DFT results

Within r2SCAN+rVV10, BCl$_3$ on AlN(10$\bar{1}$0) with OH on all top Al sites and H on all top N sites, one per site (adsorbed as the whole molecule, 1.08 per square nanometre) (remark: the surface is metastable, as it has a lower form; a bond of the surface opens) is found to have a shortest interfacial B-O bond, adsorbate B to substrate O of 1.37 Å, an O-H(surf)···Cl hydrogen bond length (shortest, H···Cl) of 1.96 Å and a maximum change in B–Cl bond length upon adsorption of 0.182 Å.